Simulation summary

low-density amorphous InGaZnO4 (5.24 g/cm³), In atom (bonded to 5 O; 3.09 Å from the defect) at an O vacancy (charge 0; the missing O was bonded to 1 In, 1 Ga and 1 Zn; nearest metals Zn at 1.6 Å, Ga at 1.8 Å, In at 2.5 Å, Zn at 2.6 Å and In at 3.1 Å) by r2SCAN meta-GGA (remark: such values missed their lab check, which had only other elements; a learned potential made the glass; the sign means little, as η is near 1) -> ¹¹⁵In quadrupole coupling C_Q (eQV_zz/h) -158 MHz, η (EFG) 0.99